We ran a mean-field microkinetic model on rev-vdW-DF2 (worse than guessing on published processes) on thermal ALD of RuAl on Al/Ru-terminated RuAl(110) from [RuCl2(CO)3]2, then Al(CH3)3 (doses: 10 Pa for 2 s then 100 Pa for 10 s, with 5 s purges) (remark: this model missed its lab check; growth from the precursor alone may be false; the model has no sink for the precursor's carbon, so any that stays limits growth; saturation is unsure, as dense layers rebuild the surface; no growth of RuAl, with solid C favoured; that may be false, as this functional puts deposition too far uphill) and found that its net Al GPC at 100 °C is 0.00 atoms/nm², its net Ru GPC at 100 °C is 0.00 atoms/nm², its net Al GPC at 200 °C is 0.00 atoms/nm², its net Ru GPC at 200 °C is 0.00 atoms/nm², its net Al GPC at 300 °C is 0.00 atoms/nm² and its net Ru GPC at 300 °C is 0.00 atoms/nm².